| compound | case | functional | remark | ¹¹⁵In NMR quadrupolar coupling parameter C_Q [MHz] | electric field gradient asymmetry parameter |
|---|---|---|---|---|---|
| a-InGaZnO₄ at a low density of 5.53 g/cm³ | In atom (neighbours O at 2.15, 2.18, 2.20, 2.23 and 2.33 Å; H at 1.84 Å; nearest metal In at 3.15 Å; 1.84 Å from the defect) at interstitial H (charge -1; as H on metal; nearest metals In at 1.8 Å, In at 2.3 Å, Ga at 3.2 Å, Zn at 3.5 Å and Ga at 3.5 Å) | LAK on r2SCAN geometries | such values missed their lab check, which had only other elements; a learned potential made the glass; usually not the lowest form at this charge | -131 | 0.44 |